Formula & Symmetry & Case & Method & Result & measured \\
\hline
TiPt3Cu2 & Cmmm & - & DFT-r2SCAN & density 15.06 g/cm³; energy above competing phases 16 meV/atom; cohesive energy 5.54 eV/atom; states at Fermi level 0.38 per eV per atom & - \\
Bi₃GaO₆(110) slab & Cmc2₁ & - & DFT-r2SCAN & ionization potential 5.57 eV & - \\
TiMnBe₄(111) slab & F4̄3m & - & DFT-r2SCAN & surface energy 2.67 J/m² & - \\
CaNiRuGe₂ & I4̄m2 & - & DFT-r2SCAN & density 6.69 g/cm³; energy above competing phases -13 meV/atom; cohesive energy 4.73 eV/atom; states at Fermi level 0.32 per eV per atom & - \\
Co13Ir2 & P-1 & interstitial O & DFT-r2SCAN & binding energy of one added O atom 0.48 eV; volume that one added O atom takes up 9.2 Å³; change of the cell's net moment with one O atom added 0.77 μB & - \\
calcium peroxide (CaO₂) & C2/c & - & r2SCAN0 & energy of formation -2.13 eV per atom & CaO2 (tetragonal, I4/mmm): formation enthalpy = -659 kJ/mol \\
CaZnGa₃ & I4̄m2 & - & r2SCAN+rVV10 & shear modulus 47 GPa; Young's modulus 116 GPa & - \\
Hg₈Cd₁₅PtSe₁₆S₈ & P1 & ISPIN = 1 & r2SCAN+rVV10 & calculated band gap 0.19 eV & - \\